DFT results

formula & case & functional & remark & result \\
\hline
the reaction H2* → 2 H* on Si-terminated IrSi(011) (axes b < a < c) precovered with 15.3 Si per nm² & 1.57 nm² cell & RPBE//rev-vdW-DF2 & the layer is metastable & transition-state energy referenced to the vapour-phase reactant 0.69 eV \\
the reaction RhCl(CO)2* → Rh(CO)2* + Cl* on Rh(211) precovered with 7.5 O per nm² & 1.07 nm² cell & r2SCAN+rVV10//rev-vdW-DF2 & the same calculation in rev-vdW-DF2 missed its lab check on clean surfaces' barriers; the barrier may be too high, as the path starts above the reactants' lowest state; the layer rearranges into a higher form than its reference, and a lower one may exist; the slab's lower magnetic state isn't used & transition-state energy referenced to the vapour-phase reactant -3.02 eV \\
reaction TiCpCl3* → TiCl3* + (Cp)* on Al-terminated Al3Ti(110) precovered with 7.1 CH3 per nm² & cell cross-section 1.4 nm^2 & r2SCAN+rVV10//rev-vdW-DF2 & the same calculation in rev-vdW-DF2 missed its lab check on clean surfaces' barriers; the layer has a lower arrangement that the search missed; the program warned about an electronic state; the layer rearranges into a lower form than its reference; the search may have missed a lower arrangement of the layer; the layer is metastable; only an estimate, as no saddle converged & transition-state energy referenced to the vapour-phase reactant 3.04 eV \\
the reaction SiH3N(CH3)2* → SiH2N(CH3)2* + H* on Si-terminated tetragonal MoSi2(112) precovered with 16.9 Si per nm² & 1.24 nm² cell & optB88-vdW//rev-vdW-DF2 & the same calculation in rev-vdW-DF2 missed its lab check on clean surfaces' barriers; the layer has a lower arrangement that the search missed; the surface itself rearranges; the layer rearranges into a lower form than its reference & transition-state energy referenced to the vapour-phase reactant -0.24 eV \\
the reaction Ru(CH3)Cp(CO)2* → RuCp(CO)2* + CH3* on Ru(0001) precovered with 6.3 CH3 per nm² & 1.59 nm² cell & optB88-vdW//rev-vdW-DF2 & the same calculation in rev-vdW-DF2 missed its lab check on clean surfaces' barriers; the layer rearranges into a higher form than its reference, and a lower one may exist; the search may have missed a lower arrangement of the layer; any barrier to entering the layer is left out & transition-state energy referenced to the vapour-phase reactant -0.51 eV \\
surface reaction Al(CH3)3_ads → Al(CH3)2_ads + CH3_ads on Mo(110) with a Cl precoverage of 5.3 × 10¹⁴ atoms/cm² & cell cross-section 1.12 nm^2 & rev-vdW-DF2 & this method missed its lab check on clean surfaces' barriers; the layer rearranges into a higher form than its reference, and a lower one may exist & transition-state energy referenced to the vapour-phase reactant -1.00 eV \\
reaction Co(iPr-amd)2* → Co(CH3CH(CH3)NC(CH2)NCH(CH3)CH3)(iPr-amd)* + H* on Si-terminated CoSi2(111) precovered with 2.0 N(CH3)2 per nm² & 1.49 nm² cell, iPr-amd: N,N'-diisopropylacetamidinate & RPBE//rev-vdW-DF2 & may be bound too weakly, as this method favours another spin & transition-state energy referenced to the vapour-phase reactant 3.03 eV \\
SiH3CH3* dissociation into SiH2CH3* and H* on Si-terminated Mo3Si(110) with 17.0 preadsorbed O atoms per nm² & cell cross-section 1.35 nm^2 & r2SCAN+rVV10//rev-vdW-DF2 & the same calculation in rev-vdW-DF2 missed its lab check on clean surfaces' barriers; the layer has a lower arrangement that the search missed; the surface itself rearranges; counts from the reactant's rearranged layer; the top may be too high, as its layer is in a higher form than the reactant's; the search may have missed a lower arrangement of the layer; may include a further rebuilding of the surface & transition-state energy referenced to the vapour-phase reactant 0.46 eV \\
the reaction Ni(CH2CHCH2)2* → Ni(CH2CHCH2)(CH2CHCH)* + H* on Si-terminated NiSi2(111) precovered with 7.8 H per nm² & 1.15 nm² cell & RPBE//rev-vdW-DF2 & the barrier may be too high, as the path starts above the reactants' lowest state; the layer rearranges into a higher form than its reference, and a lower one may exist & transition-state energy referenced to the vapour-phase reactant 1.89 eV; E_TS(covered) − E_TS(clean), both relative to the gas phase 1.99 eV \\
reaction Hacac* → acac* + H* on Al/Cu-terminated θ-CuAl2(101) & Hacac: acetylacetone (enol), acac: acetylacetonate & RPBE//rev-vdW-DF2 & - & transition-state energy referenced to the vapour-phase reactant 0.28 eV \\
the reaction Ru(C6H6)(chd)* → Ru(cyclo[CCHCHCHCHCH])(chd)* + H* on Al/Ru-terminated RuAl(110) & chd: 1,3-cyclohexadiene & RPBE//rev-vdW-DF2 & - & transition-state energy referenced to the vapour-phase reactant 0.82 eV \\
HCOOH* dissociation to CHOH* and O* on the Ir(211) surface with 1.6 preadsorbed EtCp ligands per nm² & cell cross-section 1.82 nm^2 & r2SCAN+rVV10//rev-vdW-DF2 & the same calculation in rev-vdW-DF2 missed its lab check on clean surfaces' barriers; any barrier to entering the layer is left out & transition-state energy referenced to the vapour-phase reactant -0.62 eV \\
surface reaction AlI3* → AlI2* + I* over NiAl(110) (Al/Ni termination) at an iPr-dad coverage of 1.2 per nm² & 1.64 nm² cell, iPr-dad: 1,4-diisopropyl-1,4-diazabutadiene & rev-vdW-DF2 & this method missed its lab check on clean surfaces' barriers; an earlier saddle may be higher & transition-state energy referenced to the vapour-phase reactant -2.24 eV \\
the reaction ScCp2Cl* → ScCp2* + Cl* on Al/Sc-terminated Al3Sc(111) precovered with 2.5 (Cp) per nm² & 2.03 nm² cell & rev-vdW-DF2 & this method missed its lab check on clean surfaces' barriers; the surface itself rearranges; any barrier to entering the layer is left out & transition-state energy referenced to the vapour-phase reactant -0.16 eV \\
reaction Ni(EtCp)2* → Ni(cyclo[C(CHCH3)CHCHCHCH])(EtCp)* + H* on Ni/Si-terminated NiSi(111) precovered with 7.8 Ni per nm² & cell cross-section 1.54 nm^2 & r2SCAN+rVV10//rev-vdW-DF2 & the same calculation in rev-vdW-DF2 missed its lab check on clean surfaces' barriers & transition-state energy referenced to the vapour-phase reactant -1.55 eV \\
SiH3CH3(ads) → CH3(ads) + SiH3(ads) on CoSi(100) (Co/Si termination, Co precoverage 20.5 nm⁻²) & cell cross-section 1.17 nm^2 & RPBE//rev-vdW-DF2 & the path may rise further; only an estimate, as no saddle converged; further bonds break past the saddle & transition-state energy referenced to the vapour-phase reactant -0.59 eV \\